DFT results

## FeCuZn6 (space group P4/mmm)
r²SCAN results
remark: metallic, and in good metals electrons carry most of the heat
ratio of bulk to shear moduli (K/G): 2.49
longitudinal sound velocity v_L: 4.70 km s⁻¹
S-wave velocity V_S: 2.40 km s⁻¹
average elastic wave velocity v_m: 2.69 km s⁻¹
Θ_D: 340 K
theoretical minimum κ_L: 0.95 W/mK

## PrOsPO (space group P4/nmm)
r²SCAN results
remark: metallic, and in good metals electrons carry most of the heat
ratio of bulk to shear moduli (K/G): 2.18
longitudinal sound velocity v_L: 4.66 km s⁻¹
S-wave velocity V_S: 2.49 km s⁻¹
average elastic wave velocity v_m: 2.78 km s⁻¹
Θ_D: 321 K
theoretical minimum κ_L: 0.81 W/mK

## LaN (space group #59)
r²SCAN results
ratio of bulk to shear moduli (K/G): 2.76
longitudinal sound velocity v_L: 5.14 km s⁻¹
S-wave velocity V_S: 2.54 km s⁻¹
average elastic wave velocity v_m: 2.85 km s⁻¹
Θ_D: 320 K
theoretical minimum κ_L: 0.81 W/mK
expt.: LaN (B1, Fm-3m): Debye temperature = 300 K (calorimetric, computed per mole of metal atoms only, low-temperature specific heat)

## TlLi2 (space group #63)
r²SCAN results
remark: metallic, and in good metals electrons carry most of the heat
ratio of bulk to shear moduli (K/G): 1.53
longitudinal sound velocity v_L: 2.88 km s⁻¹
S-wave velocity V_S: 1.70 km s⁻¹
average elastic wave velocity v_m: 1.89 km s⁻¹
Θ_D: 211 K
theoretical minimum κ_L: 0.49 W/mK

## PtNiHf (space group #129)
r²SCAN results
remark: metallic, and in good metals electrons carry most of the heat
ratio of bulk to shear moduli (K/G): 3.18
longitudinal sound velocity v_L: 4.35 km s⁻¹
S-wave velocity V_S: 2.05 km s⁻¹
average elastic wave velocity v_m: 2.30 km s⁻¹
Θ_D: 272 K
theoretical minimum κ_L: 0.74 W/mK

## NiCo3Fe2 (space group #65)
r²SCAN results
remark: metallic, and in good metals electrons carry most of the heat
ratio of bulk to shear moduli (K/G): 2.06
longitudinal sound velocity v_L: 6.22 km s⁻¹
S-wave velocity V_S: 3.38 km s⁻¹
average elastic wave velocity v_m: 3.77 km s⁻¹
Θ_D: 502 K
theoretical minimum κ_L: 1.4 W/mK

## Zn6Ti2Sc (space group #191)
r²SCAN results
remark: metallic, and in good metals electrons carry most of the heat
ratio of bulk to shear moduli (K/G): 1.44
longitudinal sound velocity v_L: 5.57 km s⁻¹
S-wave velocity V_S: 3.35 km s⁻¹
average elastic wave velocity v_m: 3.70 km s⁻¹
Θ_D: 441 K
theoretical minimum κ_L: 1.1 W/mK

## Ti3O3N2 (space group Cmc21)
r²SCAN results
ratio of bulk to shear moduli (K/G): 2.23
longitudinal sound velocity v_L: 8.96 km s⁻¹
S-wave velocity V_S: 4.75 km s⁻¹
average elastic wave velocity v_m: 5.30 km s⁻¹
Θ_D: 700 K
theoretical minimum κ_L: 2.0 W/mK

## Zn6Hf2Y (space group #191)
r²SCAN results
remark: metallic, and in good metals electrons carry most of the heat
ratio of bulk to shear moduli (K/G): 1.54
longitudinal sound velocity v_L: 4.68 km s⁻¹
S-wave velocity V_S: 2.76 km s⁻¹
average elastic wave velocity v_m: 3.06 km s⁻¹
Θ_D: 351 K
theoretical minimum κ_L: 0.84 W/mK

## Ti4Ta2C5 (space group C2/m)
r²SCAN results
remark: metallic, and in good metals electrons carry most of the heat
ratio of bulk to shear moduli (K/G): 1.35
longitudinal sound velocity v_L: 7.52 km s⁻¹
S-wave velocity V_S: 4.59 km s⁻¹
average elastic wave velocity v_m: 5.07 km s⁻¹
Θ_D: 669 K
theoretical minimum κ_L: 1.8 W/mK

## NdCsTe2 (space group #166)
r2SCAN+rVV10 results
ratio of bulk to shear moduli (K/G): 1.73
longitudinal sound velocity v_L: 3.11 km s⁻¹
S-wave velocity V_S: 1.78 km s⁻¹
average elastic wave velocity v_m: 1.97 km s⁻¹
Θ_D: 170 K
theoretical minimum κ_L: 0.31 W/mK

## La6GeBi2Te3 (space group #12)
r2SCAN+rVV10 results
remark: metallic, and in good metals electrons carry most of the heat
ratio of bulk to shear moduli (K/G): 1.79
longitudinal sound velocity v_L: 3.79 km s⁻¹
S-wave velocity V_S: 2.14 km s⁻¹
average elastic wave velocity v_m: 2.39 km s⁻¹
Θ_D: 219 K
theoretical minimum κ_L: 0.43 W/mK